- Mo((CH3)3CN)2Cl2* → Mo((CH3)3CN)Cl2* + (CH3)3CN* on Mo(110) with 24.0 B nm⁻² preadsorbed, 1.75 nm² cell: harmonic transition-state theory on RPBE//rev-vdW-DF2 (remark: the barrier may be far too high, as the path may not begin at the reactant's lowest pose; the search may have missed a lower arrangement of the layer; may be too fast, as any rise to the separated fragments isn't counted) log10 of the reaction probability per collision from the gas (300 °C) -16.9
- (CH3)3CNH2* → CH3C(CH2)(CH3)NH2* + H* on Ru(0001) precovered with 5.9 CH3/nm², 1.02 nm² cell: harmonic transition-state theory on optB88-vdW//rev-vdW-DF2 (remark: the same calculation in rev-vdW-DF2 missed its lab check on clean surfaces' barriers; any barrier to entering the layer is left out; may be too fast, as any rise to the separated fragments isn't counted) log10 of the reaction probability per collision from the gas (300 °C, if the layer doesn't block it) -3.5
- N2H4* → 2 NH2* on Ir(211) with 1.6 EtCp/nm² preadsorbed, 1.82 nm² cell: harmonic transition-state theory on rev-vdW-DF2 (remark: this method missed its lab check on clean surfaces' barriers; any barrier to entering the layer is left out) log10 of the reaction probability per collision from the gas (300 °C, if the layer doesn't block it) 0.0